* Y<sub>7</sub>BCl<sub>12</sub> (R-3): r2SCAN+rVV10 magnetization M 0.10 μB per atom
* Ca<sub>2</sub>HfZrAs<sub>4</sub> (P2/m): r2SCAN unscreened Drude plasma energy 1.95 eV, smallest principal Drude plasma energy ħω_p 1.70 eV, lowest volume plasmon energy E<sub>p</sub> 16.72 eV, solar absorptance of an opaque sample 58 %, visible transmittance T<sub>vis</sub> at a film thickness of 10 nm 42 %, width of the hyperbolic region 0.00 eV
* Ba<sub>2</sub>ZnPuS<sub>5</sub> (Cmc2<sub>1</sub>): r2SCAN+rVV10 shifted to the HSE06 gap refractive index extrapolated to infinite wavelength 2.45, high-frequency dielectric constant 5.98, real part of the complex refractive index at 589 nm 2.56, long-wavelength birefringence 0.201, refractive-index anisotropy at 589 nm 0.243, threshold energy for direct absorption of 1 per micrometer 1.70 eV
* Co2MnO6 (Cmce): r2SCAN+U+rVV10 μ_0M_s 0.38 T